an O vacancy near the interface of amorphous HfO2 on amorphous InGa3Zn2O8, 5.0 Å into the amorphous InGa3Zn2O8 from interface 1, at a site bonded to 2 Ga + 1 Zn by TASK (remark: one site in one model; a metastable level in HSE06; the glass itself may hold the carrier; the same calculation in HSE06 missed its lab check) -> transition level above valence band of amorphous InGa3Zn2O8 (+1/0) 1.74 eV